{"compound": "ordered Ga0.5In0.5As0.5Sb0.5", "space_group": "R3m, rhombohedral", "method": "GGA-PBE", "formation energy [eV per atom]": -0.14}
{"compound": "ordered In0.4Ga0.2Al0.4P", "space_group": "R3m, rhombohedral", "system": "+1% (10-10) biaxial strain", "method": "GGA-PBEsol", "mean electron effective mass [electron masses]": 0.12}
{"compound": "SnCu3Hf4O12", "space_group": "Im-3, cubic", "method": "LDA", "calculated band gap [eV]": 0.00}
{"compound": "Li2GeTeO6", "space_group": "R3", "method": "PBE+D3(BJ)", "hole mass (harmonic mean over directions) [m_e]": 2.055}